Calculated properties

With DFT-PBE, we obtain for a neutral H interstitial in CaS [I4/mmm] (under -1.5% of biaxial strain in the (001) plane, 32-atom cell) a maximum atomic displacement in the host lattice of 0.069 angstrom.
With DFT-PBE, we obtain for neutral interstitial H (Hᵢ) in Br₂ClTl₃ [#187] (under -2.4% of biaxial strain in the (0001) plane (on the ordered crystal's own axes), 24-atom cell) a maximum atomic displacement in the host lattice of 0.302 angstrom.
Calculations on neutral interstitial H (Hᵢ) in AlGaIn₂N₄ [#6] (32-atom cell) with DFT-PBE yield a maximum atomic displacement in the host lattice of 0.217 angstrom.
Calculations on a neutral N self-interstitial (Nᵢ) in Ga₅N₆Sc [#146] (24-atom cell) with DFT-r2SCAN yield a maximum atomic displacement in the host lattice of 0.594 angstrom.
Calculations on a neutral In interstitial in Cs2AgInCl6 double perovskite [Fm-3m] (30-atom cell) with DFT-PBEsol yield a maximum atomic displacement in the host lattice of 2.030 angstrom.
Calculations on a neutral Te self-interstitial (Teᵢ) in NiPtTe₂ [#160] (28-atom cell) with PBE+D3(BJ) yield a maximum atomic displacement in the host lattice of 2.264 angstrom.
With DFT-PBE, we obtain for neutral interstitial O (Oᵢ) in ordered Ta₀.₅Nb₀.₅C [#166] (32-atom cell) a maximum atomic displacement in the host lattice of 0.364 angstrom.
Calculations on a neutral Li interstitial in Ga2AlN3 [P63mc] (48-atom cell) with DFT-PBEsol yield a maximum atomic displacement in the host lattice of 0.106 angstrom.
Calculations on a neutral Cu vacancy in Cu2O [Pn-3m] (24-atom cell) with DFT-PBEsol yield a maximum atomic displacement in the host lattice of 0.164 angstrom.
With DFT-PBE, we obtain for neutral interstitial H (Hᵢ) in gallium phosphide (32-atom cell) a maximum atomic displacement in the host lattice of 0.506 angstrom.
With DFT-r2SCAN, we obtain for a neutral Si self-interstitial (Siᵢ) in ordered Sn₀.₂₅Ge₀.₃₇₅Si₀.₃₇₅ [#6] (32-atom cell) a maximum atomic displacement in the host lattice of 0.760 angstrom.
Calculations on a neutral O interstitial in ScTaC2 [R-3m] (28-atom cell) with DFT-PBEsol yield a maximum atomic displacement in the host lattice of 0.147 angstrom.
Calculations on a neutral C interstitial in HfZrN2 [R-3m] (28-atom cell) with DFT-r2SCAN yield a maximum atomic displacement in the host lattice of 1.422 angstrom.
With DFT-PBE, we obtain for neutral interstitial Li (Liᵢ) in AlAs₃GaIn [#44] (30-atom cell) a maximum atomic displacement in the host lattice of 0.072 angstrom.
With DFT-PBE, we obtain for neutral interstitial H (Hᵢ) in indium nitride [#216] (32-atom cell) a maximum atomic displacement in the host lattice of 0.276 angstrom.
Calculations on a neutral Al self-interstitial (Alᵢ) in ordered AlP₀.₇₅Sb₀.₂₅ [#8] (32-atom cell) with DFT-r2SCAN yield a maximum atomic displacement in the host lattice of 0.222 angstrom.